Compound  Space group  Case  Method  ²⁷Al nuclear quadrupole coupling constant (NQCC) [MHz]  Atomic spin population (Voronoi partitioning) [electrons]
wurtzite AlN  P63mc  As on N's site, charge +1, spin 1/2, about C3v symmetry, nucleus: Al with 4 N at 1.88 to 1.90 Å, 3.61 Å from the atom with the most spin, mean of 6 alike  DD-PBE0 on HSE06 geometries  -1.96  -0.001